Simulation summary

Calculations on orthorhombic HfTe$_2$Se$_3$ (Cmcm) with r²SCAN+rVV10 yield a density of 6.33 g/cm³, an energy above competing phases of 61 meV/atom, a cohesive energy of 4.02 eV/atom and a states at Fermi level of 0.07 per eV per atom.
With DFT-r2SCAN, we obtain for trigonal Li$_2$CdGe (P$\bar{3}$m1) a volume of 18 Å³/atom.